According to RPBE//rev-vdW-DF2, conversion of the ring species cyclo[CCH2CH2CHCH(O)CH2CH2CH]* to cyclo[CCCH2CH2CH(O)CHCH2CH2]* with release of H* onto Ir(211) has an activation barrier from the adsorbed reactant of 0.35 eV.
According to optB88-vdW//rev-vdW-DF2, the reaction SiCl3* → SiCl2* + Cl* on Si-terminated PtSi(011) (axes b < a < c) (remark: the same calculation in rev-vdW-DF2 missed its lab check) has an activation barrier from the adsorbed reactant of 0.41 eV.
According to r2SCAN+rVV10//rev-vdW-DF2, the Cl-transfer step from adsorbed BH2Cl to the Ni(111) surface, BH2Cl* → BH2* + Cl* (remark: the same calculation in rev-vdW-DF2 missed its lab check) has an activation barrier from the adsorbed reactant of 0.28 eV and an energy of the transition state relative to the gas-phase reactant of -1.98 eV.
According to rev-vdW-DF2, the H-transfer step from adsorbed RuO3(OH) to the Ru(0001) surface, RuO3(OH)* → RuO4* + H* (remark: this method missed its lab check) has an activation barrier from the adsorbed reactant of 0.92 eV.